rVV10 predicts that CSe2 (space group P4_2/mnm, #136) (0.5 GPa) has an effective mass of electrons of 0.75 m0.

r2SCAN+D4 gives Mg2HgZn2S5 (space group I-4m2) an effective mass of electrons of 0.24 m0.

mBEEF predicts that Tl2PbBr4 (space group C2/m, #12) (-1.2% strain applied along the [100] axis) has an effective mass of electrons of 0.35 m0.

AM05 predicts that Cs2Na2HfS4 (space group C222, #21) has an effective mass of electrons of 0.48 m0.

DFT-PBEsol predicts that ordered Sr0.5Ca0.5O (space group R-3m, #166) (biaxially strained by +1% in the (0001) plane) has an effective mass of electrons of 0.53 m0.

rVV10 gives C15H30InN3O3S3 (space group P-1, #2) (1.5 GPa) (remark: doubtful) an effective mass of electrons of 4.87 m0.

HISS gives Cs2Ge2Se5 (space group P2_1/c, #14) an effective mass of electrons of 0.44 m0.

DFT-PBEsol gives ordered Sn0.125Ge0.125Si0.75 (space group I-4, #82) (remark: doubtful) an effective mass of electrons of 0.26 m0.

DFT-PBEsol predicts that HgMg4Se2Te3 (space group R3m, #160) has an effective mass of electrons of 0.11 m0.

DFT (r2SCAN) predicts that In4Al2Sb3As3 (space group P-4m2, #115) (remark: doubtful: the gap is so narrow that the bands may be inverted) has an effective mass of electrons of 0.03 m0.

DFT (LDA) predicts that ordered Si0.5Sn0.5 (space group I-4, #82) (biaxially strained by +0.8% in the (001) plane) has an effective mass of electrons of 0.12 m0.

rev-vdW-DF2 predicts that Mg2CdBr6 (space group C2/m, #12) has an effective mass of electrons of 0.34 m0.

rev-vdW-DF2 predicts that ordered PbS0.75Se0.25 (space group Pmm2, #25) (remark: doubtful) has an effective mass of electrons of 0.15 m0.

DFT (r2SCAN) gives MgHg2ZnSe4 (space group Aem2, #39) an effective mass of electrons of 0.09 m0.

DFT (LDA) gives HgB2C8N8 (space group P-3m1, #164) (1 GPa) an effective mass of electrons of 2.26 m0.

DFT (LDA) gives C18H8N4O2 (space group C2/m) (at 2 GPa) (remark: doubtful) an effective mass of electrons of 1.09 m0.